Simulation summary

4H polytype of SiC containing 10^20 Al dopant atoms/cm³ after 2100 °C growth in a 10^−4 bar hydrogen ambient with anion share 1 followed by annealing at 1600 °C by HSE06 defect energies in mass action (remark: hydrogen from H2 or its compound with the anion, whichever gives it the lower chemical potential) -> log10 of the holes per cm³ 18.92, log10 of the solubility per cm³ 20.20, supersaturation -0.172 eV